Computed values

* CoGa₄Sc₅ [P4/mmm], (001) biaxial strain, ε_∥ = -3%, ε_⊥ = 0: MS-PBEl density of states within about 0.2 eV of the Fermi level 0.352 states/eV per atom, spin polarisation near the Fermi level 14.55 %, largest spin moment on one atom 1.195 μB